First-principles data

Crystal  Space group  Functional  Volume-specific absorption cross-section σ_abs/V of a small sphere in H₂O (400–700 nm) [μm²/μm³]  Volume-specific absorption cross-section σ_abs/V of a small sphere in H₂O (700–1350 nm) [μm²/μm³]
LaNi2PtB  Imma  r²SCAN  17  4.6